Compound  System  Functional  Remark  Arrhenius activation energy at 250 °C, relative to the adsorbed state [eV]  Common logarithm of the forward reaction rate coefficient (per second, from the adsorbed state) at 250 °C
amorphous HfO<sub>2</sub> with 6.7 OH/nm²  reaction [C2H5O]* + Hf(NEtMe)4 → NEtMe* + [C2H5O]Hf(NEtMe)3 (Hf(NEtMe)4 = tetrakis(ethylmethylamido)hafnium) at a full inhibitor layer of ethanol (bound by EtOH + OH* → C2H5O* + H2O; 5.9 per nm²), 1.19 nm² slab cell, gas phase at 10 Pa  transition-state theory on optB88-vdW//r2SCAN+rVV10  not checked against measurements; crowded by its periodic images; from a constrained structure, not a true saddle; one patch of a glass that a learned potential made; with estimated vibrations  2.96  -19.1